Simulation summary

r²SCAN run on Ni2IrPdSi2 (P4mm) finished: number of 3d electrons per nickel atom in filled states = 8.9, occupied Ni 3d band center relative to the Fermi level = -2.24 eV, number of 5d electrons per iridium atom in filled states = 8.2, occupied Ir 5d band center relative to the Fermi level = -2.92 eV, number of 4d electrons per palladium atom in filled states = 9.3, occupied Pd 4d band center relative to the Fermi level = -3.80 eV
r2SCAN+rVV10 run on YIn2AlS6 (C2/c) finished: number of 4d electrons per yttrium atom in filled states = 1.6, number of 5s electrons per indium atom in filled states = 0.9, band center ε_5s − E_VBM of occupied In states = -6.01 eV, number of 5p electrons per indium atom in filled states = 1.5, number of 3p electrons per aluminum atom in filled states = 1.6, number of 3p electrons per sulfur atom in filled states = 4.7